{"formula": "KPb2Cl5", "sg": "P21/c", "xc": "r2SCAN+rVV10", "mean Bader basin volume (K) [Å³]": 20.9, "mean Bader basin volume (Pb) [Å³]": 23.0, "mean Bader basin volume (Cl) [Å³]": 29.7}
{"formula": "RaMn(PO4)2", "sg": "C2/m", "xc": "r2SCAN+U", "hole mass (along b) [m_e]": 1.3, "hole mass (along [10−1]) [m_e]": 3.7, "hole mass (along [101]) [m_e]": 14}
{"formula": "Fe2TiTe3", "sg": "P21/m", "xc": "r2SCAN+rVV10", "electrons per atom (filled shells, Te 5p)": 4.5, "band centre from the Fermi level (filled shells, Te 5p) [eV]": -3.24}
{"formula": "Br9 Cs3 K1 Mn2", "sg": "P-3m1", "xc": "r2SCAN+U+rVV10", "nearest neighbours (Mn–Br) [Å]": 2.55, "nearest neighbours (K–Br) [Å]": 3.03, "nearest neighbours (Cs–Br) [Å]": 3.79}
{"formula": "Cd2 Li1 Pd1", "sg": "Fm-3m", "xc": "DFT (r2SCAN)", "states at the Fermi level per eV per atom of its element (Pd 4d)": 0.16, "states at the Fermi level per eV per atom of its element (Cd 4d)": 0.006}
{"formula": "Ag1 Cu2 Mg8", "sg": "C2/m", "xc": "DFT (r2SCAN)", "states at the Fermi level per eV per atom of its element (Cu 3d)": 0.051, "states at the Fermi level per eV per atom of its element (Ag 4d)": 0.023}
{"formula": "Ge2 O6 Sb1", "sg": "C2/c", "xc": "DFT (r2SCAN)", "colour CIELAB (L*)": 37, "colour CIELAB (a*)": -2, "colour CIELAB (b*)": -10, "colour CIELAB (C*)": 10}
{"formula": "Ge3 Ti4 V1", "sg": "I4/mcm", "xc": "DFT (r2SCAN)", "log moment slope with log volume": 6.08, "hydrostatic bulk modulus [GPa]": 144}